Computed values

When orthorhombic Ba5Ge2Br2 in Cmce is calculated with r²SCAN+rVV10, the electron density-of-states effective mass is 0.22 m0, the NC (300 K) is 2.5e+18 per cm³, the energy of the next conduction band above the lowest one is 0.19 eV, the mh is 0.64 m0, the mdh* is 1.0 m0 and the Nv at 300 K is 2.7e+19 per cm³.
We ran DFT (r2SCAN) on tetragonal Y2Ni2Pt5Al in P4/mbm and found that its density of states at the Fermi level is 0.58 per eV per atom.
When monoclinic Nb4Fe2In5 in P2/m is calculated with DFT (r2SCAN), the atomic volume is 18.7 Å3/atom.
When SrCa2F in Fd-3m is calculated with r²SCAN+rVV10, the 11 component of the elastic stiffness tensor in Voigt notation is 43.5 GPa, the 12 component of the elastic stiffness tensor in Voigt notation is 17.1 GPa and the 44 component of the elastic stiffness tensor in Voigt notation is 16.3 GPa.
We ran DFT (r2SCAN) on orthorhombic Sr2RhIrGa4 in Amm2 and found that its real permittivity ε′ at 633 nm is -7.9 and its ε2 at 633 nm is 11.
When monoclinic Cu6AsSe2 in C2/c is calculated with DFT (r2SCAN), the distance between the nearest copper and arsenic atoms is 2.40 angstrom and the distance between the nearest copper and selenium atoms is 2.41 angstrom.
We ran r²SCAN shifted to the HSE06 gap on trigonal Li2GeF6 in P321 and found that its refractive index in the long-wavelength limit is 1.41, its electronic part of the relative permittivity (εel) is 2.00, its n(589 nm) is 1.42, its static electronic birefringence is 0.010, its Δn at 589 nm is 0.010 and its reciprocal dispersive power is 120.
We ran DFT (r2SCAN) on LaPd2Cu3 in Cmmm and found that its unscreened Drude plasma energy is 4.55 eV, its minimum Drude plasma frequency over polarization directions is 3.28 eV, its lowest plasmon frequency is 8.18 eV, its plasmonic figure of merit −ε′/ε″ at 633 nm is 0.21, its solar absorptance αs (opaque) is 38 % and its visible transmittance T_vis at a film thickness of 10 nm is 23 %.